Simulation summary

We ran LAK on r²SCAN+rVV10 geometries on WS2 (2H polytype, P63/mmc) containing 3.7×10²⁰ P atoms per cm³ on 1% of its S lattice sites (bulk layered crystal, periodic array of neutral dopants, at the undoped r2SCAN+rVV10 lattice, no spin-orbit coupling) (remark: the same calculation in HSE06 missed its lab check) and found that its calculated Eg(charged) − Eg(neutral) for the undoped host with as many holes in jellium is 0.002 eV, its hole optical mass in the jellium-doped pure host at equal carrier density is 0.693 m0 and its bare plasma frequency ωp of the pristine host at equal hole density in a uniform neutralising background is 0.856 eV.
When a surface Ga atom (bonded to 4 O, and to C of the adsorbate; 1.6 Å below the adsorbate-free surface's top heavy atom) beside intact adsorbed (3-dimethylaminopropyl)dimethylindium on clean amorphous InGaZnO4 (coverage 0.86 per nm²) is calculated with r²SCAN+rVV10 (remark: one small patch, and a learned potential made the glass; partly dissociated, with a bond stretched by over 18%; at best metastable, as a reacted form is lower), the Ga-O bond length (min) is 1.90 Å, the maximum Ga–O bond length is 2.12 Å and the Ga(surface)-C(adsorbate) bond distance is 2.00 Å.
When B2CNi2Y in I4/mmm (r2SCAN structure) is calculated with r²SCAN + Boltzmann transport with a constant mean free path (remark: this method missed its lab check), the initial slope dρ_H/dB of the ordinary Hall resistivity for B ∥ a at 295 K (negative if electron-like) is -2.66 ×10⁻¹⁰ m³/C, the ordinary Hall coefficient R0 in the low-field limit (T = 295 K, H ∥ c, negative for electrons) is -2.15 ×10⁻¹⁰ m³/C and the direction-averaged initial slope dρ_H/dB of the ordinary Hall resistivity at 295 K (negative if electron-like) is -2.49 ×10⁻¹⁰ m³/C.
When the reaction chain-C6* → CCCCC* + C* on Si-terminated MnP-type RhSi(011) (axes b < a < c) (chain-C6: a chain of bare carbon atoms) is calculated with rev-vdW-DF2, the length of the breaking C-C bond at the TS is 2.31 Å, the abs(ν_imag) at the TS, rigid slab is 155 cm⁻¹, the net atomic Bader charges summed over the adsorbate in the transition state is -3.06 e and the zero-point energy contribution to the forward activation barrier is -0.07 eV.
We ran r²SCAN+rVV10 on the etch step (*O)2HfF2 + HF(g) → (*O)HfF3 + *OH (HF breaking the Hf-O back bond; once the site has reacted with 1 HF; Hf in place of the reacting Si atom; the site also has a dative bond to *OH) on (101)-oriented α-cristobalite SiO2 with 4.9 single surface silanol groups per square nanometer (1.63 nm² cell) (remark: not checked against measurements) and found that its E_ads = E(surface + reactant) − E(surface) − E(reactant) is -0.78 eV and its ΔE_rxn from isolated reactants to product is -0.65 eV.
When monoclinic Hf0.5Zr0.5O2 (P21/c) missing 3.12% of its O atoms, with the resulting vacancies uncompensated (stress-free, one quasi-random Hf16Zr16O62 cell) is calculated with r²SCAN+rVV10, the average Born effective charge of Hf is 5.28 e, the average Born effective charge of Zr is 5.00 e and the average Born effective charge of O is -2.65 e.
When the reaction SiH3CH3(g) → SiH3* + CH3* (dissociative adsorption; the two halves go to the two atoms of one dimer) at whichever two nearby dimer atoms give the lowest path (bare Si and bare Si) on clean Si(001)-2×1 (2.36 nm² cell) is calculated with transition-state theory on r²SCAN+rVV10 (remark: this method missed its lab check on barriers), the log10 of the rate constant in s⁻¹ from the adsorbed state at 800 °C is 6.1 and the log10 of the rate constant in s⁻¹ from the adsorbed state at 1000 °C is 7.0.
When polar orthorhombic (Pca21) HfO2 with Ti on 3.12% of the cation sites (stress-free, one quasi-random Hf31TiO64 cell, lowest unconstrained path found for polarization reversal in 32 formula units) is calculated with DFT-LDA (remark: not checked against measurements), the energy barrier for polarization reversal is 58.3 meV per formula unit.
When a complex of a N atom occupying an O lattice site and a F atom occupying an O lattice site in magnesium oxide MgO (in its lowest form at each charge) is calculated with HSE06 hybrid DFT (remark: not checked against measurements), the lowest eigenvalue of the elastic dipole tensor in charge state 0 (positive for lattice expansion) is 5.3 eV, the intermediate principal elastic dipole component, charge 0 (sign convention: positive = expansive) is 5.5 eV and the elastic dipole tensor, max. principal value (q = 0, > 0 for expansion) is 5.9 eV.
We ran B2GP-PLYP-D3(BJ)//ωB97X-D3(BJ) on the ion-pair process e⁻ + Si(GeH3)F3 → [SiF3]⁻ + [GeH3]⁺ + e⁻ (gas phase) (remark: not checked against measurements) and found that its 0 K thermochemical threshold energy is 8.99 eV.
We ran TASK on an O vacancy near the interface of SiO2 on Si0.75Ge0.25(001) strained to Si (0.7 Å into the amorphous SiO2 from interface 2, at a site bonded to 2 Si) (remark: one site in one model; shallow levels aren't counted) and found that its lowest-energy charge state over the entire Si0.75Ge0.25 bandgap is 0.00 e.
When O-vacancy defect near the interface between Al2O3 and GaN(0001) (1.1 Å into the amorphous Al2O3 from interface 2, the N face, (000-1), of GaN against Al2O3, total charge 0, reaction: among the atoms of the O vacancy + H2, a step that breaks O-Al, Al-O, Al-Al, Al-H and O-H and forms Al-O, Al-H, Al-H, Al-O, Al-H, Al-O and Al-H) is calculated with RPBE (remark: one path at one site in one model; a more direct path may be much lower; the start differs between HSE06 and r2SCAN; not checked against measurements), the forward reaction barrier is 0.31 eV.
We ran HSE06 ΔSCF on r²SCAN geometries on a Sb atom occupying a N lattice site in β-N4Si3 in P63/m (charge -2, on the N site with 3 Si at 1.73 to 1.74 Å, atom: Sb with 5 Si at 2.37 to 2.99 Å and 4 N at 2.71 to 2.99 Å, part of the defect) (remark: such values missed their lab check, which had only other elements) and found that its Sb 3d BE shift referenced to the antimony-on-silicon defect with charge +1 is -5.85 eV.
We ran r2SCAN meta-GGA on a self-supporting film (orientation (100), thickness 1.11 nm) of iridium silicide IrSi in Pnma (12 atomic layers, both faces Si-terminated and cut 1.00 Å above the next Ir layer) and found that its DOS at EF is 0.482 states/(eV atom).
When the gas-phase ion-pair formation e⁻ + SiFBr3 → SiBr3⁺ + F⁻ + e⁻ is calculated with ωB97M-V//ωB97X-D3(BJ) (remark: not checked against measurements), the 0 K thermochemical threshold energy is 10.63 eV.
We ran r2SCAN meta-GGA on a free-standing [110] NW (diameter 0.94 nm) of NiAl intermetallic in Pm-3m (24 atoms per repeat, as Al12Ni12) and found that its bond deficit of the ideal cut normalised to the bulk bond count (r_cut = 2.97 Å) is 27 % and its share of atoms with fewer nearest neighbours than in the bulk (ideal cut) is 75 %.
We ran ωB97M-V/SMD//B3LYP-D4 on rupture of the Si–O bond of Si(OH)2F-OSi(OH)3 (a molecular model of SiO2) by F⁻-assisted water attack in aqueous medium (3 further explicit waters, etchant at 1 mol/L, associative path) (remark: this method missed its lab check; in ωB97M-V/SMD it lies below a neighboring minimum, so is no barrier from that side) and found that its free energy of the Si–O bond-forming transition state TS1 relative to the isolated reactants at 25 °C is 13.6 kJ/mol.
When a (100) slab of TaAl3 intermetallic in I4/mmm (D022 structure, 15.3 Å slab, relaxed in the 1×1 cell, cut between atomic planes 1.92 Å apart, with Ta and Al outermost on both sides, for the Ta atom 0.11 Å below the outermost atom) is calculated with r2SCAN meta-GGA, the atomic displacement along the outward surface normal from the bulk-truncated position is -0.10 Å, the magnitude of the lateral shift from the unrelaxed bulk position is 0.00 Å, the Bader charge is -1.40 e and the nearest Ta–Al separation is 2.654 Å.
When the reaction MoCl4* → MoCl3* + Cl* on Si-terminated hexagonal MoSi2(10-11) is calculated with rev-vdW-DF2 (remark: the surface itself rearranges; the barrier may be too low, as DFT didn't follow the whole path), the Mo–Cl distance in the transition state, breaking bond is 3.02 Å, the abs(ν_imag) at the TS, rigid slab is 45 cm⁻¹, the net atomic Bader charges summed over the adsorbate in the transition state is -1.56 e and the zero-point energy contribution to the forward activation barrier is -0.01 eV.
We ran r²SCAN-D4//ωB97X-D3(BJ) on dissociative electron capture by gaseous LaBr2 to give LaBr⁻ and atomic bromine (remark: not checked against measurements) and found that its 0 K thermochemical threshold energy is 3.66 eV.
When tetragonal HfO2:Ga,Ta (P42/nmc, 12.5% Ga and 12.5% Ta relative to all cations) (stress-free, one quasi-random Hf24Ga4Ta4O64 cell) is calculated with GGA-PBEsol (remark: the same calculation in r2SCAN+rVV10 missed its lab check; the tetragonal cell is distorted, and is tetragonal only on average), the relative energy with respect to the ferroelectric Pca2_1 phase is 4.1 meV per formula unit.
When the gas-phase dissociation TiCp2Me⁺ → TiCpMe⁺ + Cp is calculated with ωB97M-V//ωB97X-D3(BJ) (remark: not checked against measurements), the reaction energy for dissociation at 0 K is 3.74 eV.
We ran HSE06 hybrid DFT on Se-site O in free-standing InSe single layer and found that its thermodynamically stable charge state with the Fermi level at mid-gap is 0.00 e and its lone stable charge state is 0.00 e.
When the As + Mo system (two neutral atoms in free space) (lowest electronic state found, relative to the separate atoms) is calculated with scalar-relativistic ωB97M-V (remark: not checked against measurements), the pair potential V(r) at r = 0.7 Å is 644.7 eV, the pair potential V(r) at r = 0.8 Å is 392.8 eV, the pair potential V(r) at r = 0.9 Å is 249.2 eV, the pair potential V(r) at r = 1 Å is 160.6 eV, the pair potential V(r) at r = 1.1 Å is 104.0 eV and the pair potential V(r) at r = 1.2 Å is 67.64 eV.